DFT results

Rb3HI2 in P-3m1 | r²SCAN+SOC | valence-band spin splitting 0.00 meV | VB spin-splitting coefficient α 0.00 eV Å | spin splitting Δ<sub>CB</sub> 0.00 meV | CB spin-splitting coefficient α 0.00 eV Å
C<sub>5</sub>H<sub>11</sub>Cl<sub>3</sub>GaN in P-1, triclinic | r²SCAN+SOC | valence-band spin splitting 0.00 meV | VB spin-splitting coefficient α 0.00 eV Å | spin splitting Δ<sub>CB</sub> 0.00 meV | CB spin-splitting coefficient α 0.00 eV Å
C<sub>4</sub>H<sub>4</sub>N<sub>4</sub>Cl<sub>2</sub> in P2<sub>1</sub>/c, monoclinic | r²SCAN+SOC | valence-band spin splitting 0.00 meV | VB spin-splitting coefficient α 0.00 eV Å | spin splitting Δ<sub>CB</sub> 0.00 meV | CB spin-splitting coefficient α 0.00 eV Å
Ba<sub>6</sub>Zn<sub>6</sub>ZrS<sub>14</sub> in I4/mcm, tetragonal | r²SCAN+SOC | valence-band spin splitting 0.00 meV | VB spin-splitting coefficient α 0.00 eV Å | spin splitting Δ<sub>CB</sub> 0.00 meV | CB spin-splitting coefficient α 0.00 eV Å
C<sub>10</sub>H<sub>7</sub>BF<sub>2</sub> in P2<sub>1</sub>/c, monoclinic | r²SCAN+SOC | valence-band spin splitting 0.00 meV | VB spin-splitting coefficient α 0.00 eV Å | spin splitting Δ<sub>CB</sub> 0.00 meV | CB spin-splitting coefficient α 0.00 eV Å
Na<sub>2</sub>AgCuF<sub>8</sub> in P-1, triclinic | r²SCAN+SOC | valence-band spin splitting 0.00 meV | VB spin-splitting coefficient α 0.00 eV Å | spin splitting Δ<sub>CB</sub> 0.00 meV | CB spin-splitting coefficient α 0.00 eV Å
Li<sub>8</sub>P<sub>2</sub>S in Immm, orthorhombic | r²SCAN+SOC | valence-band spin splitting 0.00 meV | VB spin-splitting coefficient α 0.00 eV Å | spin splitting Δ<sub>CB</sub> 0.00 meV | CB spin-splitting coefficient α 0.00 eV Å
CaTiN2 in Pna21 | r²SCAN+SOC | valence-band spin splitting 0.00 meV | spin splitting Δ<sub>CB</sub> 2 meV
LiHfPdIn in F-43m | r²SCAN+SOC | valence-band spin splitting 92 meV | spin splitting Δ<sub>CB</sub> 0.00 meV
NaMgRhH<sub>6</sub> in F-43m, cubic | r²SCAN+SOC | valence-band spin splitting 4 meV | spin splitting Δ<sub>CB</sub> 0.00 meV
NaGaCl<sub>2</sub>F<sub>2</sub> in Cmcm, orthorhombic | r²SCAN+SOC | valence-band spin splitting 0.00 meV | VB spin-splitting coefficient α 0.00 eV Å | spin splitting Δ<sub>CB</sub> 0.00 meV | CB spin-splitting coefficient α 0.00 eV Å
AgIn(BF<sub>4</sub>)<sub>2</sub> in P-3, trigonal | r²SCAN+SOC | valence-band spin splitting 0.00 meV | VB spin-splitting coefficient α 0.00 eV Å | spin splitting Δ<sub>CB</sub> 0.00 meV | CB spin-splitting coefficient α 0.00 eV Å